First-principles data

NiAgCu12Ge2 (Imm2, orthorhombic), -1.2% biaxial strain in the (001) plane by r2SCAN => longest Cu–neighbour distance in the first coordination sphere 2.691 Å, perpendicular strain ε_⊥ along the (001) normal 1.268 %
Ir3AgCu4 (Cm, monoclinic), -0.5% biaxial strain in the (001) plane by r2SCAN => longest Cu–neighbour distance in the first coordination sphere 2.762 Å, perpendicular strain ε_⊥ along the (001) normal 0.565 %